DFT results

Calculations on ZnCuKS$_{2}$ (Cmme, No. 67) with DFT-r2SCAN yield a density-of-states mass of conduction electrons of 0.46 mₑ, an electron effective density of states (Nc) at 300 K of 7.7e+18 cm^-3, an energy offset of the second conduction band from the first of 0.14 eV, a m$_{h}$ of 1.5 mₑ, a hole DOS mass m$_{dh}$ of 2.7 mₑ and a N$_{v}$ at 300 K of 1.1e+20 cm^-3.
With DFT-r2SCAN, we obtain for In$_{3}$Rh$_{2}$NiZr$_{2}$Hf (Amm2, No. 38) a ΔE$_{f}$ of -0.66 eV/atom.
With DFT-r2SCAN, we obtain for Ga$_{4}$Ir$_{3}$RhLa$_{2}$ (P-4m2, No. 115) a ρλ along the worst axis of 32.7 ×10⁻¹⁶ Ω m².
With DFT-r2SCAN, we obtain for HfTiZn6 (P-6m2) an optical dielectric constant (real part, 633 nm) of -0.82 and an imaginary part of the dielectric function at 633 nm of 18.